At the r2SCAN meta-GGA level, B_Si at the a-Co<sub>0.50</sub>Si<sub>0.50</sub>/Si contact (plane 2, site 1, 4 Si neighbours, sample 3) shows a change in volume relative to the undoped structure of -10.4 Å3, a residual energy E<sub>res</sub> after removing the dopant of -0.022 eV and an absolute residual ΔV after dopant removal of 0.59 Å3. At the r2SCAN meta-GGA level, Sb_Si at the a-Mo<sub>0.33</sub>Si<sub>0.67</sub>/Si contact (plane 3, site 1, 4 Si neighbours, sample 2) shows a change in volume relative to the undoped structure of 8.74 Å3, a residual energy E<sub>res</sub> after removing the dopant of 0.021 eV and an absolute residual ΔV after dopant removal of 1.3 Å3. At the r2SCAN meta-GGA level, B_Si at the a-Ti<sub>0.50</sub>Si<sub>0.50</sub>/Si contact (plane 3, site 2, 4 Si neighbours, sample 16) shows a change in volume relative to the undoped structure of -13.6 Å3, a residual energy E<sub>res</sub> after removing the dopant of 0.00028 eV and an absolute residual ΔV after dopant removal of 0.13 Å3. At the r2SCAN meta-GGA level, the Al-for-Si substitution in layer 2 of a-Ti<sub>0.50</sub>(Si,Ge)0.50/Si<sub>0.5</sub>Ge<sub>0.5</sub> interface sample 3 (site 2, NN: 2 Ge + 2 Si) shows a change in volume relative to the undoped structure of -4.57 Å3, a residual energy E<sub>res</sub> after removing the dopant of 0.0018 eV and an absolute residual ΔV after dopant removal of 0.69 Å3. According to r2SCAN meta-GGA, gallium replacing silicon at site 1 (surrounded by 3 Ti and 3 Si) in atomic plane 1 of sample 11 of an amorphous Ti<sub>0.50</sub>Si<sub>0.50</sub> contact on silicon has a change in volume relative to the undoped structure of 1.69 Å3, a residual energy E<sub>res</sub> after removing the dopant of 0.00020 eV and an absolute residual ΔV after dopant removal of 0.0014 Å3. At the r2SCAN meta-GGA level, P substituting for Ge in the amorphous Ti<sub>0.62</sub>(Si,Ge)0.38 contact film on Si<sub>0.5</sub>Ge<sub>0.5</sub> (site 9, 9 Ti neighbors, sample 1) shows a change in volume relative to the undoped structure of -1.81 Å3, a residual energy E<sub>res</sub> after removing the dopant of 0.00072 eV and an absolute residual ΔV after dopant removal of 0.39 Å3. According to r2SCAN meta-GGA, As_Si at the a-Co<sub>0.50</sub>Si<sub>0.50</sub>/Si contact (plane 2, site 1, 4 Si neighbours, sample 4) has a change in volume relative to the undoped structure of 2.42 Å3, a residual energy E<sub>res</sub> after removing the dopant of -0.022 eV and an absolute residual ΔV after dopant removal of 0.69 Å3. At the r2SCAN meta-GGA level, P for Si in plane 4 (site 1, with 4 Si as neighbours) at a contact of amorphous Ti0.33Si0.67 on Si, sample 3 shows a change in volume relative to the undoped structure of -1.77 Å3, a residual energy E<sub>res</sub> after removing the dopant of 0.00051 eV and an absolute residual ΔV after dopant removal of 0.37 Å3. According to r2SCAN meta-GGA, Ga for Si in plane 4 (site 1, with 1 Ge and 3 Si as neighbours) at a contact of amorphous Ti0.50(Si,Ge)0.50 on Si0.5Ge0.5, sample 3 has a change in volume relative to the undoped structure of -2.65 Å3, a residual energy E<sub>res</sub> after removing the dopant of 0.0014 eV and an absolute residual ΔV after dopant removal of 0.28 Å3. At the r2SCAN meta-GGA level, P_Si at the a-Pt<sub>0.50</sub>Si<sub>0.50</sub>/Si contact (plane 2, site 4, 4 Si neighbours, sample 2) shows a change in volume relative to the undoped structure of 0.183 Å3, a residual energy E<sub>res</sub> after removing the dopant of 0.00028 eV and an absolute residual ΔV after dopant removal of 0.061 Å3. At the r2SCAN meta-GGA level, As substituting for Si in plane 4 (site 6, 4 Si neighbors) at the a-Ti<sub>0.50</sub>Si<sub>0.50</sub>/Si interface, wide sample 6 shows a change in volume relative to the undoped structure of 1.19 Å3, a residual energy E<sub>res</sub> after removing the dopant of 0.00082 eV and an absolute residual ΔV after dopant removal of 0.22 Å3. According to r2SCAN meta-GGA, the In-doped a-Ti<sub>0.62</sub>(Si,Ge)0.38/Si<sub>0.5</sub>Ge<sub>0.5</sub> interface (sample 3, dopant on Si site 1 in layer 1, coordination 3 Ti + 2 Ge + 1 Si) has a change in volume relative to the undoped structure of 7.97 Å3, a residual energy E<sub>res</sub> after removing the dopant of 0.00015 eV and an absolute residual ΔV after dopant removal of 0.25 Å3. At the r2SCAN meta-GGA level, S for Si in plane 1 (site 1, with 2 Ge and 2 Si as neighbours) at a contact of amorphous Ti0.50(Si,Ge)0.50 on Si0.5Ge0.5, wide sample 1 shows a change in volume relative to the undoped structure of -0.0421 Å3, a residual energy E<sub>res</sub> after removing the dopant of 0.0013 eV and an absolute residual ΔV after dopant removal of 0.071 Å3. According to r2SCAN meta-GGA, a-Ti<sub>0.50</sub>(Si,Ge)0.50/Si<sub>0.5</sub>Ge<sub>0.5</sub> contact sample 10 with interstitial Se in the film (site 3, neighbors: 3 Ti, 1 Ge, 3 Si) has a change in volume relative to the undoped structure of 9.70 Å3, a residual energy E<sub>res</sub> after removing the dopant of 0.25 eV and an absolute residual ΔV after dopant removal of 7.2 Å3. At the r2SCAN meta-GGA level, B for Ge in the film (site 3, with 4 Ti and 3 Si as neighbours) at a contact of amorphous Ti0.50(Si,Ge)0.50 on Si0.5Ge0.5, wide sample 3 shows a change in volume relative to the undoped structure of -16.9 Å3, a residual energy E<sub>res</sub> after removing the dopant of 0.00029 eV and an absolute residual ΔV after dopant removal of 0.20 Å3. According to r2SCAN meta-GGA, In_Si at the a-Ti<sub>0.50</sub>Si<sub>0.50</sub>/Si contact (plane 5, site 3, 4 Si neighbours, sample 8) has a change in volume relative to the undoped structure of 6.56 Å3, a residual energy E<sub>res</sub> after removing the dopant of 0.00081 eV and an absolute residual ΔV after dopant removal of 0.060 Å3.